Calculated properties

When the CH2CHCH(CH2)O adsorbate on Rh(100) is calculated with rev-vdW-DF2, the shortest bond from adsorbate C to surface Rh is 2.09 Å, the shortest bond from adsorbate O to surface Rh is 2.07 Å, the longest C-C bond length within the adsorbate is 1.52 Å and the C-O bond length within the adsorbate is 1.46 Å.